Computed values

Within hybrid DFT (HSE06), MoWNi4Si6 (Pm) is found to have a calculated electronic band gap of 0.0 eV.

Within HSEsol, the Mg3La4Y (110) surface (P4/mmm) (10.9-Å-thick slab) is found to have a calculated electronic band gap of 0.0 eV.

Within hybrid DFT (HSE06), the V2Rh3 (010) surface (Immm) (7.1-Å-thick slab) is found to have a calculated electronic band gap of 0.0 eV.

Within DFT (r2SCAN), the BaSnF6 (001) surface (Fm-3m) (4.5-Å-thick slab) is found to have a calculated electronic band gap of 6.4 eV.